Calculated properties

| compound | system | theory | remark | result |
|---|---|---|---|---|
| 2H-aluminum nitride | P on the Al site, total magnetization (μB): 1 for q = +1, 0 for q = 0, metastable minimum for q = +1 | DD-r²SCAN | one charge is never the lowest (negative U) | mass-weighted displacement ΔQ between charge states +1 and 0 2.58 amu^½ Å; maximum displacement of any atom between the q = +1 and q = 0 geometries 0.52 Å |
| monoclinic hafnium oxide | Zr on the Hf site complexed with Zr on the Hf site, spin state with total moment 0 μB for defect charge 0 and 1 μB for defect charge -1 | HISS | - | mass-weighted displacement ΔQ between charge states 0 and -1 1.99 amu^½ Å; maximum displacement of any atom between the q = 0 and q = -1 geometries 0.18 Å |
| 4H-silicon carbide | vacant Si site complexed with antisite C on the Si sublattice, Si h site and Si k site, spin polarization 0 μB at q=0, 1 μB at q=-1, metastable atomic arrangement at q=-1 | DD-r²SCAN | the spin is unsure; may be a broken-symmetry spin state | mass-weighted displacement ΔQ between charge states 0 and -1 0.87 amu^½ Å; maximum displacement of any atom between the q = 0 and q = -1 geometries 0.13 Å |